Calculated properties

Within rVV10, SnBi4S7 (space group P-3m1) is found to have a hole conductivity effective mass (directional harmonic mean) of 0.393 m_e, a G_VRH of 23.47 GPa, an E_VRH of 59.00 GPa, a stiffness matrix element C11 of 91.90 GPa and a stiffness matrix element C12 of 27.69 GPa.